DFT results

vacant O site with 2 N occupying 2 adjacent O sites, near the amorphous HfO2/amorphous In3GaZn2O8 interface, in the amorphous In3GaZn2O8, 0.5 Å away from interface 1
functional: HISS
remark: one site in one model; a metastable level in HSE06; the glass itself may hold the carrier; the defect moves or rebonds away from this site; a nearby site is lower; a lower state of another sort isn't counted; includes a wider rearrangement of the stack; the same calculation in HSE06 missed its lab check
ε(+4/+3) − E_VBM, a-In3GaZn2O8: 2.93 eV

hydroxylated α-quartz SiO2(0001) with 9.7 geminal silanols per nm², etch step (*O)2Si(OH)2 + COF2(g) → (*O)2SiF(OH) + COF(OH)(g) (COF2 replacing OH), in-plane supercell area: 1.44 nm2
functional: r²SCAN+rVV10
difference in zero-point energy between the transition state and the adsorbed state (TS minus adsorbed): -0.04 eV
ZPE correction to the transition-state energy (vs. separated reactants): -0.01 eV
ZPE correction to the adsorption energy before reaction: 0.03 eV
ZPE(separated products) − ZPE(separated reactants): 0.02 eV

P substituting for Co at the Σ9 (221)[1-10] symmetric tilt grain boundary in fluorite CoSi2, solute at the Co site with the most free volume, 1 atom per 1.27 nm²
functional: r²SCAN
remark: not checked against measurements
solute segregation energy, referenced to a substitutional site in bulk CoSi2 (negative values favour segregation): 0.13 eV

B20 CoSi in P213, #198, Hf at the Co position (Hf_Co)
functional: RPBE
remark: not checked against measurements
Ω_rel: 17.0 Å3
biaxial strain coefficient of the formation energy, (001) plane, tensile strain positive: -266 meV/%
formation energy change per unit tensile strain under [100] uniaxial stress: -95 meV/%

supported Sn_5 cluster on a single layer of WSe2, best structure from the search, no reaction with the substrate
functional: rev-vdW-DF2
remark: the same calculation in r2SCAN+rVV10 missed its lab check
average adatom–adatom binding energy per atom of the cluster, isolated-adatom reference (positive = attractive): 1.65 eV
energy required to detach a single atom from the cluster onto the bare surface as an isolated adatom: 2.16 eV
ΔE of fission into supported clusters of size 3 and 2: 2.83 eV

gaseous C3F3⁻, singlet, anion of: trifluoropropargyl radical
functional: ωB97X-D3(BJ)
zero-point vibrational energy (ZPVE): 0.546 eV
min. harmonic vib. freq.: 104 cm⁻¹
harmonic wavenumber of the highest-frequency mode: 1995 cm⁻¹

CH2NC* → CHNC* + H* on Ru(0001)
functional: rev-vdW-DF2
remark: this method missed its lab check
energy barrier for the surface reaction from the adsorbed initial state: 0.43 eV

bare Mo(110), ordered monolayer of the sulfonic acid C12H26O3S (R-SO3H → RSO3* + ½ H2, R = dodecyl), 3.58 molecules per nm², 1 per cell
functional: rev-vdW-DF2
remark: this kind of calculation missed its lab check
adlayer thickness from the outermost atom of the uncoated surface to that of the adsorbates, disregarding hydrogen: 12.6 Å